Within DFT-PBEsol, the (101) surface of IrNiSn4 [P4/mmm] (10.9 Å film) is found to have a surface formation energy of 0.8 J/m².
The (10-10) surface of V2W [P-3m1] (3.7 Å film) was studied in HSEsol (remark: doubtful: it includes the strain energy of another functional's geometry), where its surface formation energy equals 3.1 J/m².